Q: What does MACE-MPA-0 (machine-learned potential) give for Ge3N4O2Si (P1)?
A: The transverse acoustic velocity vT in polycrystalline form is 3.912 km s⁻¹ and the Debye characteristic temperature from elastic data is 539.2 K.

Task: estimate the DFT (PBE) result for GeMg2O6Sn (R3).
Answer: transverse acoustic velocity vT in polycrystalline form 3.963 km s⁻¹ and Debye characteristic temperature from elastic data 592.7 K

Q: What does Stillinger-Weber (force field) give for Cd3Hg3S3Se2Te (P31m)?
A: The transverse acoustic velocity vT in polycrystalline form is 1.959 km s⁻¹ and the Debye characteristic temperature from elastic data is 216.6 K.

Task: estimate the PET-OMat-S (machine-learned potential) result for CoFe3Ti4 (Im-3m).
Answer: transverse acoustic velocity vT in polycrystalline form 3.420 km s⁻¹ and Debye characteristic temperature from elastic data 484.6 K

Task: estimate the PBE+D3 result for Br2Cl2CsRb3 (I4/mmm).
Answer: transverse acoustic velocity vT in polycrystalline form 1.440 km s⁻¹ and Debye characteristic temperature from elastic data 136.1 K

Q: What does DFT (r2SCAN) give for Al2As3Ga4P3 (P1)?
A: The transverse acoustic velocity vT in polycrystalline form is 3.489 km s⁻¹ and the Debye characteristic temperature from elastic data is 414.0 K.

Q: What does PET-OMAD-S (machine-learned potential) give for Bi4ZnCdS8 (I-4)?
A: The transverse acoustic velocity vT in polycrystalline form is 1.824 km s⁻¹ and the Debye characteristic temperature from elastic data is 206.6 K.

Q: What does DFT (PBEsol) give for Al2N5Sc3 (Immm)?
A: The transverse acoustic velocity vT in polycrystalline form is 6.157 km s⁻¹ and the Debye characteristic temperature from elastic data is 937.6 K.

Task: estimate the DFT (PBEsol) result for Al2NP (Pmn21).
Answer: transverse acoustic velocity vT in polycrystalline form 4.249 km s⁻¹ and Debye characteristic temperature from elastic data 579.5 K

Q: What does Stillinger-Weber (force field) give for Cd3S3SeTeZn2 (P1)?
A: The transverse acoustic velocity vT in polycrystalline form is 2.522 km s⁻¹ and the Debye characteristic temperature from elastic data is 286.8 K.

Q: What does MACE-MPA-0 (machine-learned potential) give for MoTaW3Y (R3m)?
A: The transverse acoustic velocity vT in polycrystalline form is 2.199 km s⁻¹ and the Debye characteristic temperature from elastic data is 278.1 K.

Task: estimate the rigid-ion Morse (force field) result for O6SiSnZn2 (R3).
Answer: transverse acoustic velocity vT in polycrystalline form 3.328 km s⁻¹ and Debye characteristic temperature from elastic data 512.4 K

Task: estimate the SevenNet-l3i5 (machine-learned potential) result for Al2GaInO6 (Cm).
Answer: transverse acoustic velocity vT in polycrystalline form 3.589 km s⁻¹ and Debye characteristic temperature from elastic data 535.0 K

Task: estimate the PET-OMat-S (machine-learned potential) result for InGaS3 (R3c).
Answer: transverse acoustic velocity vT in polycrystalline form 1.991 km s⁻¹ and Debye characteristic temperature from elastic data 243.2 K

Q: What does PET-OMat-S (machine-learned potential) give for AlGa3N6Y2 (P1)?
A: The transverse acoustic velocity vT in polycrystalline form is 3.562 km s⁻¹ and the Debye characteristic temperature from elastic data is 500.5 K.

Q: What does MACE-MPA-0 (machine-learned potential) give for CuAg3SO (R3m)?
A: The transverse acoustic velocity vT in polycrystalline form is 0.950 km s⁻¹ and the Debye characteristic temperature from elastic data is 117.1 K.